DFT results

## Y2MgZrS6 (P21/c)
r²SCAN+rVV10 results
shear modulus: 38 GPa
modulus of elasticity in tension: 98 GPa

## IrSiSe (P2_1/c)
r²SCAN+rVV10 with the gap of HSE06, with independent particles results
365 nm k value of the film: 1.38
index of refraction of the film at 365 nm: 4.24

## ordered Sc0.5In0.5N (P-6m2)
hybrid DFT (HSE06) results
computed E_gap: 1.2 eV

## Dy2InGe2 (P4/mbm)
DFT (r2SCAN) results
E_f: -0.8 eV/atom